formula	space group	method	result
Sc2AuGa	P4/mmm, No. 123	r2SCAN	absorptive part of the interband relative permittivity at 3 eV 12; absorptive part of the interband relative permittivity at 5 eV 9.1
BaB2Se6	Cmce, No. 64	r2SCAN	stiffness matrix element C44 3.8 GPa; stiffness matrix element C55 6.1 GPa; stiffness matrix element C66 35.4 GPa
Ta3Nb2Pt	P4/mmm	r2SCAN	avg. Bader charge (Ta) 0.42 e; avg. Bader charge (Nb) 0.17 e; avg. Bader charge (Pt) -1.60 e
Ti2IrZn	P4/mmm, No. 123	r2SCAN	shear modulus G 55.9 GPa; tensile modulus 152 GPa; Poisson ratio 0.36; mass density 9.78 g/cm³; B 180 GPa; A^U 4.1
FePd2Pt2	I4/mmm, No. 139	r2SCAN	bulk modulus B_0 210 GPa
Y3MgPd3	Cmcm, No. 63	r2SCAN	yttrium 4d density of states at the Fermi energy per eV per yttrium atom 0.90; palladium 4d density of states at the Fermi energy per eV per palladium atom 0.16
YRe4B4	P4_2/nmc, No. 137	r2SCAN	number of 4d electrons per yttrium atom in filled states 2.1; DOS-weighted average of E − E_F over occupied Y 4d states -2.93 eV; number of 5d electrons per rhenium atom in filled states 5.9; DOS-weighted average of E − E_F over occupied Re 5d states -3.35 eV; number of 2p electrons per boron atom in filled states 2.5; DOS-weighted average of E − E_F over occupied B 2p states -4.71 eV
Zn2CrF6	P21/c	r2SCAN+U	calculated E_g 1.12 eV
gamma-LiAlO2	-	r2SCAN with spin–orbit coupling	r2SCAN E_g w/ SOC 5.50 eV
Ba2YTaS6	R-3m, No. 166	r2SCAN+rVV10	electron band mass 0.40 mₑ
CaCr4(PO4)4	P1	r2SCAN+U	first-neighbor distance r(P–O) 1.49 Å; first-neighbor distance r(Cr–O) 1.94 Å; first-neighbor distance r(Ca–O) 2.41 Å
BeHBr	Cmc21	r2SCAN+rVV10	mean Bader basin volume V_Bader of Be 2.0 Å^3; mean Bader basin volume V_Bader of H 10.6 Å^3; mean Bader basin volume V_Bader of Br 36.3 Å^3